Computed values

Within GGA-PBEsol, a (110)-oriented film of aluminum antimonide AlSb (about 9 Å thick, with As for the outermost Sb) is found to have a mean distance to the nearest neighbour of 2.522 Å, a height between the outermost atoms of 6.557 Å and a distance from a replaced site to the nearest atom of the rest of the film of 2.457 Å.
Within PET-OMat-S (machine-learned potential), the titanium niobium nitride Ti4NbN5 (Immm) is found to have a bulk modulus of 277 GPa.